First-principles data

Q: What does r²SCAN give for CrAl4 (#87)?
A: The incompressibility is 92 GPa.

Q: What does HSE give for La4PtSi3 (Pmm2)?
A: The calculated band gap is 0.0 eV.